Calculated properties

We ran DFT (PBE) on ScHfN2 (P4/mmm) (remark: doubtful: it includes the strain energy of another functional's geometry) and found that its energy relative to the composition-weighted average of HfN and ScN in their Fm-3m forms is -85.99 meV/atom.